4H-SiC (P63mc, hexagonal), Sc-Be pair (Sc_Si–Be_Si), 4H polytype, charge 0, spin 1/2, on the quasi-cubic site of Si and the quasi-cubic site of Si, about C1 symmetry, nucleus: C with 4 Si at 1.87 to 1.89 Å, 3.62 Å from the atom with the most spin
functional: r2SCAN on HSE06 geometries
atomic spin population (Voronoi partitioning): 0.027 electrons

zircon (ZrSiO4), Zr-site La (La_Zr), charge 0, spin 1/2, about C1 symmetry, nucleus: La with 8 O at 2.32 to 2.48 Å, part of the defect, 4.87 Å from the atom with the most spin
functional: r2SCAN on HSE06 geometries
remark: the defect's images may have set the spin's place
atomic spin population (Voronoi partitioning): 0.005 electrons